Within rSCAN, rhombohedral MoLu6O12 (remark: doubtful: it includes the strain energy of another functional's geometry) is found to have a formation enthalpy of -3.58 eV/atom.

Within SevenNet-0 (machine-learned potential), tetragonal Ta4BaO6 (space group P4/mmm) is found to have a formation enthalpy of -2.47 eV/atom.

tetragonal Mn3WTi2 (space group P4/mmm) was studied in r²SCAN, where its formation enthalpy equals -0.09 eV/atom.

Within r²SCAN, monoclinic Hg3Pb2Se2Te3 (space group C2/m) is found to have a formation enthalpy of -0.24 eV/atom.

Within PBEsol, orthorhombic Co4Zr3Ge2Si2 (space group Immm) is found to have a formation enthalpy of -0.85 eV/atom.

Within TPSS, trigonal In2Ni3 (space group P-3m1) (remark: doubtful: it includes the strain energy of another functional's geometry) is found to have a formation enthalpy of 0.01 eV/atom.

tetragonal Cu2NbTi3 (space group P4/mmm) was studied in WC, where its formation enthalpy equals -0.03 eV/atom.

tetragonal HgK2SiSe4 (space group I-42m) was studied in HSE06, where its formation enthalpy equals -0.87 eV/atom.

Within mBEEF, cubic Pd6Ca2B (space group Fm-3m) is found to have a formation enthalpy of -0.71 eV/atom.

trigonal Tc3Si2Te6 (space group P-31c) was studied in MS0 (remark: doubtful: it includes the strain energy of another functional's geometry), where its formation enthalpy equals 0.05 eV/atom.

Within optB86b-vdW, Ag2MnI6 (space group Fm-3m) (remark: doubtful: it includes the strain energy of another functional's geometry) is found to have a formation enthalpy of -0.21 eV/atom.

Within HSE06, tetragonal AuAgBa2Te2F2 (space group P-4m2) is found to have a formation enthalpy of -2.10 eV/atom.

Within PBEsol, rhombohedral ZnMg3O4 (space group R-3m) is found to have a formation enthalpy of -2.46 eV/atom.

hexagonal MoNbN2 (space group P-6m2) was studied in RPA@r²SCAN, where its formation enthalpy equals -0.74 eV/atom.

Within HSE06, orthorhombic Al5NiPdSr (space group Imm2) is found to have a formation enthalpy of -0.62 eV/atom.

Nb3Ga4 (space group Immm) was studied in PET-OMat-S (machine-learned potential), where its formation enthalpy equals -0.17 eV/atom.

cubic Zr3MgN4 (space group Pm-3m) was studied in RPA@r²SCAN, where its formation enthalpy equals -1.71 eV/atom.

Within r²SCAN, orthorhombic CdAg2SiTe4 (space group Aem2) is found to have a formation enthalpy of -0.15 eV/atom.

Ba3SiI2 (space group Immm) was studied in PET-MAD-S 1.6 (machine-learned potential), where its formation enthalpy equals -1.42 eV/atom.

tetragonal Al2Ag2Y (space group I4/mmm) was studied in LDA, where its formation enthalpy equals -0.34 eV/atom.

hexagonal CdNiCe (space group P-62m) was studied in SevenNet-l3i5 (machine-learned potential), where its formation enthalpy equals -0.31 eV/atom.

Within WC, tetragonal Rh2MnIn (space group P4/mmm) (remark: doubtful: it includes the strain energy of another functional's geometry) is found to have a formation enthalpy of -0.26 eV/atom.

Within SCAN, K5CuAs2 (space group R-3m) (remark: doubtful: it includes the strain energy of another functional's geometry) is found to have a formation enthalpy of -0.44 eV/atom.

tetragonal Cd2Hg2S3Te (space group P4mm) was studied in PET-OMat-S (machine-learned potential), where its formation enthalpy equals -0.22 eV/atom.

Within PBEsol, tetragonal CoPtFe3Mn3 (space group P4mm) (remark: doubtful) is found to have a formation enthalpy of -0.03 eV/atom.

monoclinic Zn2SrBa3O6 (space group C2) was studied in LDA (remark: doubtful: it includes the strain energy of another functional's geometry), where its formation enthalpy equals -2.58 eV/atom.

Mn2FeCo (space group Imm2) was studied in SOGGA (remark: doubtful: it includes the strain energy of another functional's geometry), where its formation enthalpy equals 0.09 eV/atom.

Within LDA, tetragonal Sn2GaFe5 (space group I4/mmm) (remark: doubtful: it relaxed to a cell whose proportions differ from the given one's by over 8%) is found to have a formation enthalpy of 0.08 eV/atom.

rhombohedral ZnB2GeO6 (space group R-3) was studied in RPA@r²SCAN, where its formation enthalpy equals -2.22 eV/atom.

MgTaIr2 (space group Fm-3m) was studied in RPA@r²SCAN, where its formation enthalpy equals -0.55 eV/atom.

cubic ZnIrCrTi (space group F-43m) was studied in PET-OMat-S (machine-learned potential), where its formation enthalpy equals -0.39 eV/atom.

tetragonal AlInMgTe4 (space group I-4) was studied in r²SCAN, where its formation enthalpy equals -0.68 eV/atom.